{"formula": "Au2SiSe3", "sg": "Cc", "xc": "PET-OMat-S+D3(BJ) (machine-learned potential)", "isotropic shear modulus μ (Hill approximation) [GPa]": 18.83, "E_VRH [GPa]": 48.16, "Poisson's ratio (Voigt–Reuss–Hill average)": 0.279, "isotropic aggregate V_P [km/s]": 2.786, "polycrystalline transverse sound velocity [km/s]": 1.542, "Θ_D (elastic) [K]": 179.8}
{"formula": "In2Ga2SSe3", "sg": "Pm", "xc": "PET-OMAD-S+D3(BJ) (machine-learned potential)", "isotropic shear modulus μ (Hill approximation) [GPa]": 20.20, "E_VRH [GPa]": 50.98, "Poisson's ratio (Voigt–Reuss–Hill average)": 0.262}
{"formula": "BAl3PSb3", "sg": "R3m", "xc": "PET-OMAD-S (machine-learned potential)", "isotropic shear modulus μ (Hill approximation) [GPa]": 16.46, "E_VRH [GPa]": 45.13, "elastic stiffness c11 [GPa]": 67.94, "elastic stiffness c12 [GPa]": 54.30, "elastic stiffness c13 [GPa]": 38.54, "elastic stiffness c33 [GPa]": 136.3}
{"formula": "Nb5WCr4", "sg": "P4/mmm", "xc": "PET-OMat-S (machine-learned potential)", "isotropic shear modulus μ (Hill approximation) [GPa]": 41.71, "E_VRH [GPa]": 117.2, "elastic stiffness c11 [GPa]": 320.2, "elastic stiffness c12 [GPa]": 142.1, "elastic stiffness c13 [GPa]": 146.4, "elastic stiffness c33 [GPa]": 326.9}
{"formula": "Pt2RhAl3", "sg": "P4/mmm", "xc": "PET-OMAD-S (machine-learned potential)", "isotropic shear modulus μ (Hill approximation) [GPa]": 47.37, "E_VRH [GPa]": 131.2, "elastic stiffness c11 [GPa]": 214.7, "elastic stiffness c12 [GPa]": 185.2, "elastic stiffness c13 [GPa]": 171.1, "elastic stiffness c33 [GPa]": 218.1}
{"formula": "In4BSb2As3", "sg": "R3m", "xc": "PET-OMAD-S (machine-learned potential)", "isotropic shear modulus μ (Hill approximation) [GPa]": 16.68, "E_VRH [GPa]": 45.17, "elastic stiffness c11 [GPa]": 65.47, "elastic stiffness c12 [GPa]": 43.43, "elastic stiffness c13 [GPa]": 36.60, "elastic stiffness c33 [GPa]": 108.6}
{"formula": "MnFePdNi", "sg": "P2/m", "xc": "SevenNet-0 (machine-learned potential)", "remark": "not the ground state", "isotropic shear modulus μ (Hill approximation) [GPa]": 45.45, "E_VRH [GPa]": 124.4, "Poisson's ratio (Voigt–Reuss–Hill average)": 0.369, "isotropic aggregate V_P [km/s]": 4.987, "polycrystalline transverse sound velocity [km/s]": 2.272, "Θ_D (elastic) [K]": 324.2}
{"formula": "Ti6C", "sg": "P-31m", "xc": "MACE-MPA-0 (machine-learned potential)", "isotropic shear modulus μ (Hill approximation) [GPa]": 42.42, "E_VRH [GPa]": 115.0, "elastic stiffness c11 [GPa]": 197.6, "elastic stiffness c12 [GPa]": 115.9, "elastic stiffness c13 [GPa]": 85.64, "elastic stiffness c33 [GPa]": 227.7}
{"formula": "AsNO", "sg": "Cc", "xc": "r²SCAN", "isotropic shear modulus μ (Hill approximation) [GPa]": 28.79, "E_VRH [GPa]": 71.23, "Poisson's ratio (Voigt–Reuss–Hill average)": 0.237, "isotropic aggregate V_P [km/s]": 4.639, "polycrystalline transverse sound velocity [km/s]": 2.723}
{"formula": "La2NOCl", "sg": "P3m1", "xc": "r²SCAN", "isotropic shear modulus μ (Hill approximation) [GPa]": 32.92, "E_VRH [GPa]": 85.53, "elastic stiffness c11 [GPa]": 134.3, "elastic stiffness c12 [GPa]": 75.63, "elastic stiffness c13 [GPa]": 39.70}
{"formula": "FeIr3", "sg": "Pm-3m", "xc": "PET-OMat-S (machine-learned potential)", "isotropic shear modulus μ (Hill approximation) [GPa]": 160.1, "E_VRH [GPa]": 353.7, "elastic stiffness c11 [GPa]": 299.9, "elastic stiffness c12 [GPa]": 73.70, "elastic stiffness c44 [GPa]": 202.1, "Poisson's ratio (Voigt–Reuss–Hill average)": 0.105}
{"formula": "RuZrVN2", "sg": "R3m", "xc": "PET-OMat-S (machine-learned potential)", "isotropic shear modulus μ (Hill approximation) [GPa]": 37.52, "E_VRH [GPa]": 106.0, "elastic stiffness c11 [GPa]": 289.3, "elastic stiffness c12 [GPa]": 165.9, "elastic stiffness c13 [GPa]": 136.5, "elastic stiffness c33 [GPa]": 362.6}
{"formula": "CdGeCl4", "sg": "C2/m", "xc": "r2SCAN+rVV10", "isotropic shear modulus μ (Hill approximation) [GPa]": 10.46, "E_VRH [GPa]": 27.10, "Poisson's ratio (Voigt–Reuss–Hill average)": 0.295}
{"formula": "Ru4CuAl5", "sg": "P4/mmm", "xc": "MACE-MPA-0 (machine-learned potential)", "isotropic shear modulus μ (Hill approximation) [GPa]": 104.8, "E_VRH [GPa]": 260.9, "elastic stiffness c11 [GPa]": 315.5, "elastic stiffness c12 [GPa]": 99.77, "elastic stiffness c13 [GPa]": 101.9, "elastic stiffness c33 [GPa]": 298.5}
{"formula": "Mg2HfZrIr2Ga2", "sg": "P-4m2", "xc": "PET-OMat-S (machine-learned potential)", "isotropic shear modulus μ (Hill approximation) [GPa]": 40.12, "E_VRH [GPa]": 108.6, "elastic stiffness c11 [GPa]": 197.2, "elastic stiffness c12 [GPa]": 54.74, "elastic stiffness c13 [GPa]": 115.6, "elastic stiffness c33 [GPa]": 150.9}
{"formula": "Cu2Co2PtAl5", "sg": "C2/m", "xc": "PET-OMat-S (machine-learned potential)", "isotropic shear modulus μ (Hill approximation) [GPa]": 64.03, "E_VRH [GPa]": 167.9, "Poisson's ratio (Voigt–Reuss–Hill average)": 0.311, "isotropic aggregate V_P [km/s]": 5.615, "polycrystalline transverse sound velocity [km/s]": 2.941, "Θ_D (elastic) [K]": 417.6}